DFT results

Formula	Space group	Case	Theory	Remark	Result
Ge2Si2VW	P4mm	-	rev-vdW-DF2	-	density of states within about 0.2 eV of the Fermi level 0.332 states/eV per atom
CLaNi2P	Cmcm	keeping the LaNi2PN lattice	HISS+SOC	-	density of states within about 0.2 eV of the Fermi level 0.400 states/eV per atom
Cs2F5Zn	P4/mmm	-	WC	doubtful: the average over energy may be far from the value at the Fermi level itself, and can even change the other way	density of states within about 0.2 eV of the Fermi level 0.873 states/eV per atom
FePtRhV	Pmmm	+1% uniaxial deformation along [001]	PBEsol	doubtful	density of states within about 0.2 eV of the Fermi level 0.568 states/eV per atom; mean Fermi velocity 3.571 10⁵ m/s; spin polarisation near the Fermi level -53.14 %; largest spin moment on one atom 2.527 μB; energy relative to the unstrained cell 1.023 meV/atom; uniaxial stress, positive in tension 2.467 GPa
TiNb5	C2/m	-	r2SCAN	-	density of states within about 0.2 eV of the Fermi level 1.463 states/eV per atom
MgPt2Zn3	P6/mmm	-	rev-vdW-DF2	-	density of states within about 0.2 eV of the Fermi level 0.323 states/eV per atom
PdPt6Ti	P4/mmm	-	r2SCAN+SOC	-	density of states within about 0.2 eV of the Fermi level 0.897 states/eV per atom
diindium monoxide	P63mc	keeping the Sc2O lattice	r2SCAN	-	density of states within about 0.2 eV of the Fermi level 0.289 states/eV per atom
germanium disulphide	P63/mmc	-	LDA	-	density of states within about 0.2 eV of the Fermi level 0.470 states/eV per atom
Au2Ba2In	Immm	-	OFR2	-	density of states within about 0.2 eV of the Fermi level 0.672 states/eV per atom
AgAuPdSn2	P3m1	-	PBEsol	-	density of states within about 0.2 eV of the Fermi level 0.316 states/eV per atom; Drude plasma energy (mean over directions) 5.742 eV; Drude plasma energy (in the basal plane) 6.272 eV; Drude plasma energy (along c) 4.498 eV; resistivity times mean free path, ρλ (mean over directions) 13.97 10⁻¹⁶ Ω m²; resistivity times mean free path, ρλ (in the basal plane) 12.06 10⁻¹⁶ Ω m²
ScHfIrCu	F-43m	-	BLYP+SOC	-	density of states within about 0.2 eV of the Fermi level 0.746 states/eV per atom; mean Fermi velocity 3.474 10⁵ m/s
HfPtNiZn	F-43m	-1% biaxial strain in the (111) plane	r2SCAN	-	density of states within about 0.2 eV of the Fermi level 0.525 states/eV per atom; mean Fermi velocity 5.421 10⁵ m/s; energy relative to the unstrained cell 2.275 meV/atom; mean in-plane stress, positive in tension -2.259 GPa
BaLi3	Pmmm	-	PBEsol	-	density of states within about 0.2 eV of the Fermi level 0.731 states/eV per atom; mean Fermi velocity 3.834 10⁵ m/s; shear modulus (Hill average) 7.94 GPa; Young's modulus (Hill average) 19.23 GPa; Drude plasma energy (mean over directions) 3.563 eV; resistivity times mean free path, ρλ (mean over directions) 17.47 10⁻¹⁶ Ω m²
BaAuIn	P-6m2	on the lattice of BaPdIn	SG4	-	density of states within about 0.2 eV of the Fermi level 0.627 states/eV per atom; mean Fermi velocity 5.575 10⁵ m/s; Drude plasma energy (mean over directions) 4.750 eV; Drude plasma energy (in the basal plane) 4.922 eV; Drude plasma energy (along c) 4.388 eV; resistivity times mean free path, ρλ (mean over directions) 15.01 10⁻¹⁶ Ω m²
LaCo2B2	I4/mmm	at 12 GPa	SG4	-	density of states within about 0.2 eV of the Fermi level 0.405 states/eV per atom; Drude plasma energy (mean over directions) 4.272 eV; Drude plasma energy (in the basal plane) 3.651 eV; Drude plasma energy (along c) 5.301 eV; resistivity times mean free path, ρλ (mean over directions) 12.45 10⁻¹⁶ Ω m²; resistivity times mean free path, ρλ (in the basal plane) 16.60 10⁻¹⁶ Ω m²